First-principles data

Compound  Space group  Case  Functional  Remark  Result
gaseous OsOCl3  -  name: trichlorooxoosmium  binary-encounter-Bethe (BEB) theory on G0W0 levels//ωB97X-D3(BJ)  not checked against measurements  total electron-impact ionization cross section at 10 eV 0.0640 Å²; total electron-impact ionization cross section at 12 eV 0.431 Å²; total electron-impact ionization cross section at 15 eV 2.18 Å²; total electron-impact ionization cross section at 20 eV 6.14 Å²; total electron-impact ionization cross section at 30 eV 11.4 Å²; total electron-impact ionization cross section at 50 eV 15.8 Å²
reaction Ni(CH2CHCH2)(Cp)* + O* → Ni(Cp)* + CH2CHCH2O* on Ni(111)  -  -  harmonic transition-state theory on RPBE//rev-vdW-DF2  the path may rise further; only an estimate, as no saddle converged  lg(k$_{f}$/s⁻¹) at 200 °C, site-normalised, unit coverages 9.3; lg(k$_{f}$/s⁻¹) at 300 °C, site-normalised, unit coverages 9.7; lg(k$_{f}$/s⁻¹) at 400 °C, site-normalised, unit coverages 10.0; 300 °C reverse rate constant per site at unit coverages, log10(k/s⁻¹) 3.7
initially bare Si(100), with buckled dimers (p(2×2)), after adsorbing 6.8 N per nm²  -  reaction 1/2 N2(g) → N(surface), 1.18 nm² cell  RPBE//r²SCAN+rVV10  r2SCAN+rVV10 missed its lab check on metals; a rebuilt layer, which a real surface needn't reach  coverage-averaged reaction energy, 0 → this coverage -0.83 eV; average ΔE of reaction over the coverage range from 3.4 per nm² to the present coverage -0.82 eV
a-Ga-Zn-O (cation ratio Ga:Zn = 1:1)  -  Zn atom (bonded to 4 O at 1.88 to 2.21 Å), no defects, quench #3  r²SCAN with semicore states  such values missed their lab check; a learned potential made the glass  ⁶⁷Zn quadrupole coupling constant (C_Q) -39.3 MHz
the aqueous cleavage of the Ge-O bond of Ge(GeH3)(OH)2-OGeH3 (a cluster model of germanium's native oxide) by HCl  -  3 further explicit waters, etchant at 1 mol/L, its parts already together, associative path  ωB97M-V/SMD//B3LYP-D4  this method missed its lab check  Gibbs free energy barrier at 25 °C (largest rise from the reactants or any preceding minimum) 17.5 kJ/mol; log10(k$_{Eyring}$/s⁻¹) per bond at 25 °C with 1 mol/L pre-associated etchant 9.7
CoAl  Pm-3m  Br trapped at a vacancy of Co  r²SCAN+rVV10 on rescaled r²SCAN geometries  not checked against measurements; run without spin, though r2SCAN would give the crystal moments; the small cell strains the interstitial, raising its energy  log10 of the vacancy concentration per host atom required to trap 50% of the Br at 100 °C -74.5; log10 of the vacancy concentration per host atom required to trap 50% of the Br at 400 °C -41.3; log10 of the vacancy concentration per host atom required to trap 50% of the Br at 800 °C -25.9
near-interfacial O_i defect in an a-Al$_{2}$O$_{3}$/a-InGaZn$_{4}$O$_{7}$ stack  -  4.4 Å from interface 1 in a-Al$_{2}$O$_{3}$, bonded to 3 Al for q = +2 and to 4 Al for q = -2  TASK  one site in one model; the defect moves or rebonds away from this site; its depth differs with its charge; the same calculation in HSE06 missed its lab check  effective U for charge state 0 0.96 eV
baddeleyite (zirconia)  -  complex of an Al atom occupying a Zr lattice site and a N atom occupying an O lattice site, charge -1, spin 1/2, on the O site with 3 Zr at a mean 2.09 Å, about C1 symmetry, nucleus: Zr with 6 O at 2.04 to 2.29 Å and 1 N at 2.20 Å, 2.2 Å from the atom with the most spin  DFT-HSE06  this charge is never the stable one; the isotropic part lacks core polarization  Zr-91 spin-dipolar hyperfine constant A$_{dip}$ (A∥ = A$_{iso}$ + 2A_dip) -1.22 MHz
cubic Y2O3  Ia-3  Si on Y's site, on the Y site with 6 O neighbours at a mean 2.28 Å, net spin 1 μB at charge +2 and 0 μB at charge +1  DFT-HSE06  -  generalised configuration coordinate offset ΔQ between the +2 and +1 charge states 2.75 amu^½ Å; peak atomic displacement for the +2/+1 charge-state pair 0.16 Å
Mo (molybdenum)  #229  pair of substitutional manganese (replacing molybdenum) and interstitial hydrogen atoms, supercell, N$_{sites}$ = 108  DFT-r2SCAN  not checked against measurements; the functionals find different magnetic states; this functional magnetizes the host in some of these cells, perhaps spuriously  E$_{bind}$ for the most energetically favourable geometry found (positive if bound) 0.276 eV
reaction CH$_{2}$C(O)CHCO* + O* → CHC(O)CHCO* + OH* on the Rh(100) surface  -  -  harmonic transition-state theory on optB88-vdW//rev-vdW-DF2  the same calculation in rev-vdW-DF2 missed its lab check on barriers  lg(k$_{f}$/s⁻¹) at 200 °C, site-normalised, unit coverages -0.2; lg(k$_{f}$/s⁻¹) at 300 °C, site-normalised, unit coverages 2.0; lg(k$_{f}$/s⁻¹) at 400 °C, site-normalised, unit coverages 3.5; 300 °C reverse rate constant per site at unit coverages, log10(k/s⁻¹) 5.1
clean m-HfO$_{2}$(001)  -  surface Hf atom (bonded to 5 O, and to Cl of the adsorbate; 0.8 Å below the adsorbate-free surface's top heavy atom; one of 2 alike) beside intact adsorbed TiCl4, adsorbate coverage of 0.95 per nm²  r²SCAN ΔSCF on r²SCAN+rVV10 geometries  its lab check passed, but had no case like this; the surface is metastable, as it has a lower form; its calibration, in a metal, may not carry over; at best metastable, as a reacted form is lower; less sure for a transition metal in a compound  Hf 4f7/2 core-level binding energy (CLBE, from the surface's pre-adsorption vacuum level, aligned to one measured peak) 22.07 eV
bare Ir(111)  -  ordered monolayer of the alkyne C12H5F17 (R-C≡CH → RCC* + ½ H2, R = 1H,1H,2H,2H-perfluorodecyl)  BEEF-vdW on rev-vdW-DF2 geometries  not checked against measurements; a thicker slab probably binds a little more strongly; a small difference, which magnifies errors  energy change per molecule added on taking the packing density from 2.24 to 2.62 per nm² (negative if energy is released) -3.0 eV; energy change per molecule added on taking the packing density from 2.62 to 3.14 per nm² (negative if energy is released) -2.1 eV
β-Si$_{3}$N$_{4}$(0001) slab terminated by 6.0 OH and 6.0 NH per square nanometer of surface  -  C atom (in C16H40N4Ta, which has no bond to the surface; bonded to 2 H, N and C; one of 6 alike) of reacted Ta(NtBu)(NEt2)3 (turned into C16H40N4Ta (with H from the slab, with no bond to the surface)), adsorbate coverage of 0.67 per nm²  HSE06 ΔSCF on r²SCAN+rVV10 geometries  not checked against measurements; the surface is metastable, as it has a lower form; other products may be lower  core-level C 1s binding-energy shift (relative to C bonded to 2 H, N and C in gaseous Ta(NtBu)(NEt2)3, a mean over 6 such atoms) 0.82 eV
gaseous Ru(EtCp)(dmpd)  -  name: (2,4-dimethylpentadienyl)(ethylcyclopentadienyl)ruthenium (DER)  G0W0@ωB97X-D3(BJ)//ωB97X-D3(BJ)  not checked against measurements  IE of occupied level 19, numbered from the top with degenerate levels merged 15.3 eV; IE of occupied level 20, numbered from the top with degenerate levels merged 15.8 eV; IE of occupied level 21, numbered from the top with degenerate levels merged 16.8 eV; IE of occupied level 22, numbered from the top with degenerate levels merged 17.5 eV; IE of occupied level 23, numbered from the top with degenerate levels merged 17.9 eV; IE of occupied level 24, numbered from the top with degenerate levels merged 18.4 eV
amorphous In-Ga-Zn oxide (In:Ga:Zn = 2:1:1)  -  O atom (neighbours Ga at 1.84 Å (which has 4 O), Ga at 1.90 Å (4 O), In at 2.14 Å (5 O); 2.1 Å from the defect) at an O vacancy (charge +2; the missing O was bonded to 1 In, 2 Ga and 1 Zn; nearest metals In at 1.9 Å, Ga at 2.2 Å, Zn at 2.2 Å, Ga at 2.3 Å and Zn at 2.9 Å)  r²SCAN ΔSCF  not checked against measurements; a learned potential made the glass; without the cell's charged background, about 0.2 eV higher per unit of positive charge  ΔBE(O 1s) relative to the O mean in the defect-free film 0.65 eV
SiCl$_{3}$I(ads) → SiCl$_{2}$I(ads) + Cl(ads) on CoSi$_{2}$(110) with mixed Co/Si termination  -  -  r²SCAN+rVV10//rev-vdW-DF2  the same calculation in rev-vdW-DF2 missed its lab check; a lower path, on which other bonds change too, may exist  activation energy from the adsorbed reactant 1.05 eV; transition-state energy relative to the gas-phase reactant 0.24 eV
amorphous mixed oxide of indium, gallium and zinc in the atomic proportions 1:3:6  -  O atom (bonded to 3 Ga; 3.87 Å from the defect) at an O vacancy holding two H (charge +2; as one H on metal and a hydroxyl; the missing O was bonded to 1 Ga and 3 Zn; nearest metals Ga at 1.6 Å, Zn at 2.1 Å, Zn at 2.1 Å, Zn at 2.6 Å and In at 3.4 Å)  LAK on r²SCAN geometries  such values missed their lab check; a learned potential made the glass  ¹⁷O quadrupole coupling constant (C_Q) 3.99 MHz
Ni(PF$_{3}$)$_{4}$* → Ni(PF$_{3}$)$_{3}$* + PF$_{3}$* on Al/Ni-terminated NiAl(110) with 21.9 Ni/nm² preadsorbed  -  surface cell area 1.64 nm²  harmonic transition-state theory on RPBE//rev-vdW-DF2  may include the slab's own magnetism; the program warned about an electronic state; only an estimate, as no saddle converged; may be too fast, as any rise to the separated fragments isn't counted; further bonds break past the saddle; the reactant is unbound in this method, so this means little  log10 k$_{fwd}$ (s⁻¹) at 200 °C -3.7; log10 k$_{fwd}$ (s⁻¹) at 300 °C -1.1; log10 k$_{fwd}$ (s⁻¹) at 400 °C 0.7
carbon substituting for oxygen together with added hydrogen near the amorphous HfO$_{2}$/amorphous In$_{2}$O$_{3}$ interface  -  2.3 angstroms inside the In$_{2}$O$_{3}$ (amorphous) from interface 1  DFT-HSE06  one site in one model; includes a wider rearrangement of the stack; not checked against measurements  energy required to remove the H atom to a free neutral atom at fixed defect charge +4 1.72 eV
aqueous-phase oxidation of Si(SiH$_{3}$)(OH)$_{2}$-SiH$_{3}$ (a model cluster for silicon) by ClO⁻ at the Si-Si bond  -  single-step oxidation in 1 M etchant, 3 extra water molecules treated explicitly  PBE0-D3(BJ)/SMD//B3LYP-D4  this method missed its lab check; the change with temperature is unreliable; only the oxidant's O transfer was searched, and its Cl transfer may be much faster  log₁₀(k$_{TST}$/s⁻¹) per bond (80 °C, [etchant] = 1 M) 4.4
LiRh$_{3}$  #44  grain-boundary-free, perfectly rough surfaces (p = 0), orientationally averaged  PBEsol + a Boltzmann size-effect model  not checked against measurements; its bulk resistivity comes from a calculation that missed its lab check  electrical resistivity at T = 295 K for a square cross-section interconnect line with 5 nm width 27.7 μΩ·cm; electrical resistivity at T = 295 K for a square cross-section interconnect line with 10 nm width 20.0 μΩ·cm; electrical resistivity at T = 295 K for a square cross-section interconnect line with 20 nm width 16.2 μΩ·cm; electrical resistivity at T = 295 K for a square cross-section interconnect line with 50 nm width 14.1 μΩ·cm
beta-gallium oxide  -  complex of a Li atom occupying a Ga lattice site and H in an interstitial position, charge +1, spin 1, on the Ga site with 4 O at a mean 1.84 Å, about Cs symmetry, nucleus: O with 3 Ga at 1.85 to 2.01 Å, 2.44 Å from the atom with the most spin, mean of 2 alike  PBEsol on HSE06 geometries  -  a$_{iso}$(¹⁷O) -15.2 MHz; ¹⁷O dipolar hyperfine coupling T (A∥ = a$_{iso}$ + 2T) -17.9 MHz; ¹⁷O NQCC 1.76 MHz; net unpaired spin inside the atomic Voronoi polyhedron 0.221 electrons
alpha-quartz SiO2  P3221  Hf on Si's site next to S on O's site, charge -1, spin 1/2, about C1 symmetry, nucleus: S with 1 Si at 2.06 Å and 1 Hf at 2.42 Å, part of the defect, 2.42 Å from the atom with the most spin  r²SCAN on HSE06 geometries  this charge is never the stable one; the isotropic part lacks core polarization  ³³S hfcc a$_{iso}$ 17.7 MHz; ³³S anisotropic hf interaction constant b (A$_{parallel}$ = a$_{iso}$ + 2b) 12.6 MHz
zinc-blende GaAs  F-43m  Mg on Ga's site next to interstitial H, net spin 1 μB at charge -1 and 0 μB at charge -2, in a metastable form at charge -1  HISS  one charge is never the lowest (negative U); the pair isn't bound at some charges; from an extrapolated curve; such values missed their lab check  E(q = -1, R$_{eq}$ of q = -2) − E(q = -1, R$_{eq}$ of q = -1) 0.20 eV; Huang–Rhys factor in charge state -1, starting from the geometry of charge state -2 16
neutral aqueous hydrolysis of Zr(OH)$_{3}$–OZr(OH)$_{3}$ (a cluster mimicking ZrO$_{2}$) at the Zr–O bond  -  +2 explicit H2O, pure H2O, hydrolysis  ωB97M-V/SMD//B3LYP-D4  this method missed its lab check; the change with temperature is unreliable; rough, as its top isn't a saddle; the metal has fewer neighbors than in many solids, so may react far more easily than its film; the metal may hold too few waters; ωB97M-V's barriers on metals are below measured ones; forms with a further bridge, which can be much lower, were left out  Gibbs free energy barrier at 80 °C (largest rise from the reactants or any preceding minimum) 51.5 kJ/mol; log10 of the Eyring rate constant per bond (s⁻¹) in pure water at 80 °C 5.2; Gibbs free energy barrier at 160 °C (largest rise from the reactants or any preceding minimum) 52.8 kJ/mol; log10 of the Eyring rate constant per bond (s⁻¹) in pure water at 160 °C 6.6
amorphous Ga-Zn oxide (Ga:Zn = 2:1)  -  O atom (bonded to 2 Ga and 1 Zn at 1.85 to 1.99 Å), defect-free, quenched sample 8  r²SCAN with semicore states  such values missed their lab check; a learned potential made the glass; the sign means little, as η is near 1  ¹⁷O quadrupole coupling constant (C_Q) -5.84 MHz
bare anatase TiO2(101)  -  ordered monolayer of the phosphonic acid C12H24F3O3P (R-PO(OH)2 → RPO3H* + H*, R = 12,12,12-trifluorododecyl, H* on a surface anion)  BEEF-vdW on rev-vdW-DF2 geometries  not checked against measurements; a small difference, which magnifies errors  energy change per molecule added on taking the packing density from 2.58 to 3.45 per nm² (negative if energy is released) -2.0 eV
gaseous SbBr3  -  name: antimony tribromide  binary-encounter-Bethe (BEB) theory on G0W0 levels//ωB97X-D3(BJ)  not checked against measurements  Maxwellian-averaged ionization rate coefficient at an electron temperature of 2 eV 6.3e-16 m³/s; Maxwellian-averaged ionization rate coefficient at an electron temperature of 3 eV 5.1e-15 m³/s; Maxwellian-averaged ionization rate coefficient at an electron temperature of 5 eV 3.1e-14 m³/s; Maxwellian-averaged ionization rate coefficient at an electron temperature of 10 eV 1.5e-13 m³/s
zinc solute at the Σ5 (210)[001] coincidence-site-lattice symmetric tilt boundary in bcc tungsten  -  ground-state solute position, one solute per 0.90 nm² of boundary  DFT-r2SCAN  -  distance between the zinc solute and its closest tungsten neighbor 2.50 Å; Zn solute charge from Bader analysis -0.35 e; V$_{Voronoi}$ of the Zn solute 14.9 Å³
GaN (gallium nitride)  -  Cd atom occupying a Ga lattice site, charge 0, spin 1/2, about Cs symmetry, nucleus: Cd with 4 N at 2.14 to 2.26 Å, part of the defect, 2.26 Å from the atom with the most spin  r²SCAN on HSE06 geometries  -  net unpaired spin inside the atomic Voronoi polyhedron 0.033 electrons
cubic boron arsenide  -  migration of the Ti interstitial, path: the lowest for long-range travel, charge 0  DFT-r2SCAN  a doubtful electronic state; not checked against measurements  migration barrier at a hydrostatic volumetric strain of -1.5% 2.991 eV; migration barrier at a hydrostatic volumetric strain of +1.5% 2.797 eV; migration energy at -2% biaxial strain in the (001) plane for the most favorable orientation 3.022 eV; migration energy at +2% biaxial strain in the (001) plane for the most favorable orientation 2.631 eV; lowest migration barrier over all orientations with uniaxial stress along [110] giving -1% strain 2.828 eV; lowest migration barrier over all orientations with uniaxial stress along [110] giving +1% strain 2.732 eV